First-principles data

Task: estimate the ωB97M-V without VV10//ωB97X-D3(BJ) result for gaseous Fe(CO)4(PF3) (name: tetracarbonyl(trifluorophosphine)iron) (remark: not checked against measurements).
Answer: rotationally averaged electronic polarisability in the static limit 16.4 Å³

Q: What does ωB97M-V without VV10//ωB97X-D3(BJ) give for gaseous BPhCl2 (name: dichloro(phenyl)borane) (remark: not checked against measurements)?
A: The rotationally averaged electronic polarisability in the static limit is 16.8 Å³.